[r2SCAN+rVV10] a-Ge-S-Te (35 at.% S and 15 at.% Te, balance Ge) (remark: a learned potential made the glass; its conductivities tend to be high): Cahill-Pohl minimum thermal conductivity at 300 K = 0.41 W/(m K), Cahill-Pohl minimum thermal conductivity at high temperature = 0.42 W/(m K), longitudinal speed of sound = 3.11 km/s, transverse speed of sound = 1.76 km/s